DFT results

Task: estimate the r2SCAN on HSE06 geometries result for Mn_Ga-Sc_Ga in wurtzite GaN (charge 0, spin 2, about Cs symmetry, nucleus: Mn with 4 N at 1.92 to 2.04 Å, part of the defect and with the most spin) (remark: not checked against measurements).
Answer: CQ(⁵⁵Mn) 50.8 MHz

Q: What does HSE06 on r2SCAN+rVV10 geometries give for rock salt Zn0.67Mg0.33O with S on 2.08% of the anion sites (stress-free, one quasi-random Zn32Mg16O47S cell) (remark: not checked against measurements)?
A: The VBM position with the wurtzite VBM as zero, anion-aligned is 0.51 eV and the conduction band minimum relative to that of the wurtzite phase, anion-aligned is 0.58 eV.